Relaxed structures from a DFT study of a Si vacancy near the interface of pseudomorphic Ge on Si(001)

They can include metastable forms and reference structures, such as a clean host or a free molecule. Learned potentials proposed many of the starting structures, and made any amorphous part.

A periodic cell (Ge120Si119), relaxed in HSE06:
239
Lattice="12.174 0 0 0 12.174 0 0 0 33.8162" pbc="T T T"
Ge 7.906 0.618 0.694
Ge 11.558 1.835 0.694
Ge 3.035 3.053 0.695
Ge 6.688 4.271 0.694
Ge 10.341 5.488 0.695
Ge 1.819 6.706 0.694
Ge 5.471 7.924 0.694
Ge 9.124 9.141 0.693
Ge 0.601 10.358 0.694
Ge 4.253 11.575 0.694
Ge 12.166 0.009 2.161
Ge 3.644 1.226 2.16
Ge 7.297 2.444 2.159
Ge 10.95 3.661 2.16
Ge 2.427 4.88 2.16
Ge 6.08 6.097 2.159
Ge 9.733 7.315 2.16
Ge 1.211 8.532 2.161
Ge 4.862 9.75 2.16
Ge 8.515 10.965 2.16
Ge 1.817 0.618 3.621
Ge 5.471 1.835 3.619
Ge 9.124 3.052 3.619
Ge 0.601 4.27 3.621
Ge 4.253 5.489 3.619
Ge 7.906 6.706 3.619
Ge 11.559 7.923 3.621
Ge 3.037 9.142 3.622
Ge 6.688 10.357 3.621
Ge 10.34 11.573 3.622
Ge 6.08 0.01 5.083
Ge 9.73 1.226 5.083
Ge 1.21 2.445 5.084
Ge 4.861 3.661 5.079
Ge 8.516 4.88 5.079
Ge 12.167 6.096 5.084
Ge 3.647 7.315 5.083
Ge 7.297 8.531 5.083
Ge 10.95 9.747 5.086
Ge 2.426 10.968 5.086
Ge 7.904 0.618 6.548
Ge 11.555 1.834 6.544
Ge 3.037 3.052 6.545
Ge 6.688 4.27 6.537
Ge 10.339 5.489 6.544
Ge 1.822 6.707 6.544
Ge 5.473 7.922 6.547
Ge 9.123 9.138 6.546
Ge 0.601 10.357 6.549
Ge 4.254 11.577 6.546
Ge 12.167 0.012 8.011
Ge 3.649 1.229 8.012
Ge 7.294 2.45 8.005
Ge 10.944 3.661 8.005
Ge 2.433 4.88 8.005
Ge 6.083 6.09 8.005
Ge 9.728 7.312 8.011
Ge 1.21 8.529 8.011
Ge 4.86 9.749 8.008
Ge 8.517 10.965 8.008
Ge 1.822 0.617 9.472
Ge 5.474 1.842 9.476
Ge 9.113 3.066 9.47
Ge 0.601 4.27 9.456
Ge 4.264 5.475 9.47
Ge 7.903 6.699 9.476
Ge 11.555 7.923 9.472
Ge 3.038 9.134 9.472
Ge 6.688 10.357 9.468
Ge 10.339 11.58 9.472
Ge 6.096 0.013 10.931
Ge 9.723 1.241 10.926
Ge 1.217 2.455 10.924
Ge 12.16 6.086 10.924
Ge 3.654 7.3 10.926
Ge 7.281 8.527 10.931
Ge 10.951 9.754 10.933
Ge 2.426 10.961 10.933
Ge 4.867 3.658 10.954
Ge 8.51 4.883 10.954
Ge 7.915 0.625 12.409
Ge 11.55 1.875 12.37
Ge 3.032 3.044 12.408
Ge 6.689 4.271 12.43
Ge 10.345 5.497 12.408
Ge 1.827 6.666 12.37
Ge 5.463 7.916 12.409
Ge 9.112 9.143 12.384
Ge 0.602 10.357 12.402
Ge 4.265 11.572 12.384
Ge 12.147 0.051 13.815
Ge 1.231 8.49 13.815
Ge 3.641 1.203 13.858
Ge 7.298 2.433 13.892
Ge 10.95 3.673 13.879
Ge 2.427 4.868 13.879
Ge 6.08 6.108 13.892
Ge 9.736 7.338 13.858
Ge 4.86 9.758 13.862
Ge 8.517 10.956 13.862
Ge 1.795 0.583 15.309
Ge 5.444 1.828 15.338
Ge 7.933 6.713 15.338
Ge 11.583 7.957 15.309
Ge 3.002 9.177 15.31
Ge 6.689 10.357 15.334
Ge 10.376 11.538 15.31
Ge 9.14 3.026 15.35
Ge 0.602 4.27 15.357
Ge 4.238 5.515 15.351
Ge 9.715 1.156 16.798
Ge 1.178 2.395 16.799
Ge 4.839 3.669 16.798
Ge 8.538 4.871 16.798
Ge 0.025 6.145 16.799
Ge 3.662 7.385 16.798
Ge 7.443 8.581 16.799
Ge 11.39 9.884 16.796
Ge 1.987 10.831 16.797
Ge 5.934 12.133 16.799
Si 7.838 0.564 18.183
Si 11.611 1.565 18.226
Si 2.98 3.118 18.195
Si 6.689 4.271 18.189
Si 10.397 5.421 18.195
Si 1.767 6.974 18.226
Si 5.539 7.977 18.183
Si 9.384 9.191 18.162
Si 3.994 11.524 18.161
Si 3.583 1.243 19.529
Si 7.288 2.423 19.527
Si 10.997 3.522 19.519
Si 2.38 5.017 19.518
Si 6.089 6.118 19.527
Si 9.795 7.297 19.53
Si 4.822 9.777 19.532
Si 8.556 10.937 19.532
Si 1.082 8.933 19.578
Si 0.121 11.78 19.578
Si 1.805 0.581 20.919
Si 5.449 1.822 20.87
Si 9.133 3.025 20.876
Si 0.602 4.27 20.88
Si 4.243 5.516 20.876
Si 7.928 6.719 20.871
Si 11.572 7.959 20.92
Si 3.011 9.176 20.918
Si 6.689 10.358 20.866
Si 10.366 11.538 20.918
Si 6.091 0.009 22.237
Si 9.753 1.218 22.247
Si 1.204 2.442 22.243
Si 4.85 3.665 22.219
Si 8.527 4.876 22.219
Si 12.172 6.098 22.244
Si 3.624 7.323 22.248
Si 7.287 8.532 22.237
Si 10.913 9.732 22.309
Si 2.464 10.982 22.309
Si 7.916 0.616 23.597
Si 11.562 1.843 23.612
Si 3.04 3.047 23.596
Si 6.689 4.271 23.573
Si 10.337 5.494 23.596
Si 1.815 6.697 23.612
Si 5.461 7.926 23.597
Si 9.087 9.133 23.639
Si 0.602 10.357 23.62
Si 4.29 11.582 23.639
Si 7.3 2.451 24.946
Si 6.077 6.091 24.947
Si 12.169 0.014 24.97
Si 3.658 1.237 24.972
Si 10.948 3.671 24.962
Si 2.429 4.87 24.962
Si 9.719 7.304 24.972
Si 1.208 8.527 24.97
Si 4.875 9.743 24.978
Si 8.503 10.972 24.978
Si 1.825 0.621 26.322
Si 5.482 1.846 26.323
Si 9.12 3.058 26.315
Si 0.602 4.27 26.32
Si 4.257 5.484 26.315
Si 7.895 6.696 26.323
Si 11.552 7.92 26.322
Si 3.038 9.137 26.323
Si 6.689 10.358 26.341
Si 10.339 11.578 26.323
Si 6.078 0.016 27.685
Si 9.729 1.231 27.676
Si 1.211 2.445 27.679
Si 4.867 3.666 27.682
Si 8.51 4.875 27.682
Si 12.166 6.096 27.679
Si 3.648 7.31 27.676
Si 7.299 8.526 27.685
Si 10.948 9.749 27.678
Si 2.429 10.966 27.678
Si 7.906 0.621 29.038
Si 11.557 1.837 29.034
Si 3.037 3.055 29.035
Si 6.688 4.271 29.044
Si 10.339 5.487 29.035
Si 1.82 6.704 29.034
Si 5.471 7.921 29.038
Si 9.125 9.137 29.039
Si 0.602 10.358 29.034
Si 4.252 11.578 29.039
Si 12.165 0.01 30.392
Si 3.643 1.229 30.396
Si 7.296 2.444 30.398
Si 10.949 3.662 30.394
Si 2.428 4.88 30.394
Si 6.08 6.098 30.398
Si 9.734 7.312 30.395
Si 1.212 8.532 30.391
Si 4.862 9.749 30.393
Si 8.514 10.966 30.393
Si 1.816 0.619 31.752
Si 5.47 1.835 31.754
Si 9.124 3.053 31.754
Si 0.601 4.271 31.752
Si 4.253 5.488 31.754
Si 7.907 6.706 31.754
Si 11.56 7.922 31.751
Si 3.036 9.141 31.751
Si 6.688 10.358 31.752
Si 10.341 11.575 31.751
Si 6.079 0.009 33.106
Si 9.732 1.226 33.105
Si 1.209 2.445 33.105
Si 4.862 3.662 33.107
Si 8.515 4.88 33.107
Si 12.168 6.097 33.105
Si 3.645 7.315 33.105
Si 7.298 8.533 33.106
Si 10.95 9.749 33.104
Si 2.426 10.967 33.104

A periodic cell (Ge120Si119, charge -3, net moment 1 μB), relaxed in HSE06:
239
Lattice="12.174 0 0 0 12.174 0 0 0 33.8162" pbc="T T T"
Ge 7.908 0.617 0.691
Ge 11.559 1.835 0.69
Ge 3.038 3.052 0.69
Ge 6.691 4.27 0.691
Ge 10.344 5.487 0.692
Ge 1.822 6.704 0.692
Ge 5.475 7.922 0.691
Ge 9.127 9.14 0.691
Ge 0.605 10.357 0.691
Ge 4.256 11.573 0.691
Ge 12.169 0.007 2.162
Ge 3.648 1.224 2.163
Ge 7.301 2.441 2.163
Ge 10.954 3.659 2.165
Ge 2.433 4.875 2.164
Ge 6.085 6.093 2.164
Ge 9.736 7.311 2.164
Ge 1.214 8.528 2.164
Ge 4.865 9.744 2.164
Ge 8.517 10.963 2.164
Ge 1.825 0.606 3.627
Ge 5.477 1.824 3.627
Ge 9.13 3.042 3.628
Ge 0.611 4.257 3.629
Ge 4.261 5.476 3.63
Ge 7.914 6.694 3.629
Ge 11.565 7.909 3.63
Ge 3.043 9.126 3.63
Ge 6.693 10.343 3.629
Ge 10.347 11.563 3.627
Ge 9.74 1.214 5.094
Ge 1.222 2.429 5.097
Ge 4.872 3.646 5.097
Ge 8.524 4.865 5.097
Ge 0.003 6.08 5.096
Ge 3.652 7.298 5.099
Ge 7.302 8.514 5.098
Ge 10.956 9.735 5.094
Ge 2.433 10.952 5.094
Ge 6.086 12.168 5.094
Ge 7.916 0.595 6.559
Ge 11.569 1.814 6.561
Ge 3.052 3.026 6.568
Ge 6.701 4.249 6.564
Ge 10.355 5.462 6.563
Ge 1.83 6.678 6.568
Ge 5.479 7.896 6.569
Ge 9.133 9.119 6.561
Ge 0.611 10.334 6.563
Ge 4.261 11.553 6.561
Ge 3.663 1.199 8.039
Ge 7.313 2.419 8.028
Ge 10.964 3.634 8.035
Ge 2.438 4.847 8.037
Ge 6.085 6.065 8.039
Ge 9.746 7.289 8.024
Ge 1.221 8.506 8.031
Ge 4.868 9.725 8.029
Ge 8.526 10.944 8.028
Ge 0.004 12.16 8.028
Ge 1.831 0.584 9.497
Ge 5.499 1.801 9.505
Ge 9.141 3.011 9.499
Ge 0.616 4.231 9.509
Ge 4.263 5.441 9.512
Ge 7.923 6.674 9.488
Ge 11.569 7.892 9.497
Ge 3.048 9.106 9.499
Ge 6.698 10.332 9.49
Ge 10.356 11.542 9.496
Ge 7.311 8.503 10.946
Ge 9.756 1.186 10.976
Ge 1.222 2.397 10.98
Ge 4.866 3.605 10.986
Ge 8.526 4.842 10.951
Ge 0.007 6.063 10.965
Ge 3.651 7.274 10.967
Ge 10.97 9.719 10.966
Ge 2.437 10.932 10.966
Ge 6.119 12.152 10.978
Ge 6.709 4.229 12.426
Ge 10.35 5.443 12.42
Ge 1.825 6.675 12.441
Ge 5.491 7.888 12.411
Ge 9.132 9.11 12.417
Ge 0.621 10.312 12.443
Ge 4.273 11.551 12.416
Ge 7.956 0.557 12.464
Ge 11.582 1.769 12.46
Ge 3.042 2.975 12.465
Ge 7.322 2.404 13.893
Ge 10.967 3.618 13.889
Ge 2.432 4.829 13.892
Ge 6.088 6.061 13.881
Ge 9.745 7.279 13.867
Ge 1.227 8.494 13.925
Ge 4.881 9.721 13.86
Ge 0.022 12.114 13.948
Ge 3.621 1.131 13.953
Ge 8.602 10.907 13.951
Ge 5.481 1.81 15.339
Ge 4.255 5.473 15.34
Ge 7.918 6.679 15.334
Ge 6.701 10.337 15.326
Ge 9.158 2.987 15.364
Ge 0.616 4.202 15.364
Ge 11.526 7.92 15.356
Ge 3.063 9.189 15.353
Ge 1.837 0.429 15.483
Ge 10.455 11.402 15.48
Ge 9.797 1.143 16.824
Ge 1.225 2.357 16.824
Ge 4.861 3.646 16.796
Ge 8.539 4.845 16.798
Ge 0.017 6.075 16.78
Ge 3.619 7.317 16.774
Ge 7.295 8.515 16.795
Ge 6.097 12.167 16.8
Ge 11.236 9.634 17.078
Ge 2.264 10.724 17.084
Si 7.931 0.591 18.199
Si 3.009 3.129 18.203
Si 6.689 4.272 18.19
Si 10.377 5.434 18.195
Si 1.718 6.994 18.183
Si 5.442 7.949 18.182
Si 9.153 9.106 18.154
Si 4.233 11.596 18.159
Si 11.643 1.615 18.26
Si 0.966 9.264 19.084
Si 3.626 1.261 19.532
Si 7.303 2.436 19.532
Si 10.993 3.557 19.52
Si 2.37 5.047 19.477
Si 6.066 6.119 19.524
Si 9.734 7.296 19.535
Si 4.854 9.801 19.54
Si 8.546 10.931 19.54
Si 0.119 11.83 19.568
Si 11.613 8.107 20.711
Si 2.88 9.269 20.713
Si 1.797 0.647 20.895
Si 5.458 1.862 20.881
Si 9.132 3.059 20.882
Si 0.599 4.33 20.859
Si 4.212 5.549 20.859
Si 7.897 6.716 20.881
Si 6.695 10.373 20.883
Si 10.362 11.59 20.899
Si 12.165 6.231 22.119
Si 3.562 7.431 22.125
Si 6.078 0.032 22.237
Si 9.729 1.242 22.24
Si 1.211 2.501 22.22
Si 4.843 3.71 22.215
Si 8.512 4.897 22.228
Si 7.287 8.548 22.238
Si 10.919 9.758 22.242
Si 2.444 11.009 22.238
Si 10.36 5.562 23.529
Si 1.8 6.757 23.537
Si 5.41 7.968 23.533
Si 7.9 0.646 23.595
Si 11.56 1.877 23.579
Si 3.032 3.089 23.587
Si 6.675 4.301 23.578
Si 9.106 9.157 23.604
Si 0.594 10.389 23.571
Si 4.257 11.602 23.602
Si 12.164 0.041 24.934
Si 3.643 1.261 24.946
Si 7.283 2.477 24.943
Si 10.952 3.723 24.908
Si 2.415 4.931 24.916
Si 6.046 6.141 24.91
Si 9.722 7.334 24.946
Si 1.201 8.563 24.931
Si 4.858 9.772 24.947
Si 8.504 10.991 24.952
Si 1.814 0.645 26.3
Si 5.465 1.864 26.309
Si 9.124 3.097 26.279
Si 0.598 4.308 26.286
Si 4.239 5.52 26.289
Si 7.881 6.73 26.285
Si 11.554 7.948 26.297
Si 3.027 9.162 26.299
Si 6.682 10.377 26.309
Si 10.339 11.604 26.298
Si 9.729 1.264 27.645
Si 1.204 2.476 27.65
Si 6.072 0.032 27.663
Si 4.851 3.693 27.657
Si 8.499 4.906 27.65
Si 12.162 6.122 27.658
Si 3.639 7.338 27.66
Si 7.294 8.55 27.662
Si 10.947 9.774 27.657
Si 2.423 10.989 27.659
Si 7.906 0.642 29.012
Si 11.554 1.86 29.012
Si 3.029 3.074 29.017
Si 6.681 4.289 29.017
Si 10.331 5.509 29.011
Si 1.815 6.722 29.02
Si 5.468 7.939 29.021
Si 9.123 9.157 29.018
Si 0.599 10.376 29.019
Si 4.249 11.592 29.022
Si 12.163 0.029 30.376
Si 3.64 1.245 30.379
Si 7.292 2.461 30.378
Si 10.942 3.681 30.376
Si 2.423 4.895 30.383
Si 6.077 6.112 30.383
Si 9.73 7.33 30.381
Si 1.208 8.548 30.382
Si 4.86 9.764 30.382
Si 8.514 10.985 30.376
Si 1.816 0.629 31.741
Si 5.469 1.845 31.742
Si 9.12 3.063 31.741
Si 0.597 4.281 31.741
Si 4.253 5.496 31.744
Si 7.906 6.715 31.743
Si 11.558 7.932 31.744
Si 3.037 9.149 31.744
Si 6.69 10.369 31.741
Si 10.341 11.586 31.74
Si 6.08 0.016 33.097
Si 9.731 1.235 33.096
Si 1.208 2.453 33.097
Si 4.863 3.668 33.098
Si 8.515 4.886 33.098
Si 12.167 6.104 33.099
Si 3.646 7.32 33.099
Si 7.299 8.54 33.097
Si 10.95 9.757 33.097
Si 2.427 10.974 33.097
